DFT-r2SCAN run on CoSi2(111)/3C-SiC(111) coincidence interface (Si/Si termination) containing interstitial C, areal solute density 1/1.10 nm⁻², commensurate 9:13 surface cells, θ = 13.9°, ε(SiC) = 1.5%, 1.5% (remark: not checked against measurements; an idealized interface, with no sites tried inside the SiC; it's nearly two separate defects in one place; on the faces it's nearly two separate defects; includes a transfer of charge that parted faces wouldn't have) finished: free-surface segregation energy from its most stable form, which pushes one Co off its site into an interstice, in bulk CoSi2 (negative if bound) (solute on the SiC fracture surface) = -1.67 eV